Simulation summary

When an In atom (bonded to 5 O; 3.51 Å from the defect) at interstitial H (charge -1; as H on metal; nearest metals Zn at 1.6 Å, Zn at 1.7 Å, Ga at 2.7 Å, In at 2.9 Å and In at 3.3 Å) in amorphous InGaZnO4 (cooled at 3 K/ps) is calculated with LAK on r²SCAN geometries (remark: such values missed their lab check, which had only other elements; a learned potential made the glass; usually not the lowest form at this charge), the ¹¹⁵In nuclear quadrupole coupling constant (C_Q) is -66 MHz.